crystal  space group  case  theory  remark  substitution energy [eV]
HfZrBiSb  #164  Sn dopant on a Sb site (SnSb) (next to 6 Zr), on 1 of 8 sublattice sites  LDA+SOC  -  0.5
Nb5C4N  R-3m  S substituting for N, 1 in 4  r2SCAN+D3(BJ)  doubtful: it includes the strain energy of another functional's geometry  1.3
Sc3Pd7  P-1  Cd substituting for Pd (site 4 of 4), 1 in 21  MACE-MPA-0 (machine-learned potential)  -  0.6
Ti2CoCu3Al2  #6  Zn dopant on an Al site (ZnAl) (5-fold site), on 1 of 8 sublattice sites  HSE06 hybrid DFT  -  0.7